First-principles data

PET-OMAD-S (machine-learned potential) run on TiSnS4 (space group Imma), (001) biaxial strain, ε = -1.5% finished: total energy per atom referenced to zero strain = 2.384 meV/atom, average in-plane stress (tensile positive) = -1.250 GPa
SevenNet-l3i5+D3(BJ) (machine-learned potential) run on ordered Sn0.5Ge0.25Si0.25O2 (space group Imm2), (001) biaxial strain, ε = -3.6% finished: total energy per atom referenced to zero strain = 26.75 meV/atom, average in-plane stress (tensile positive) = -11.55 GPa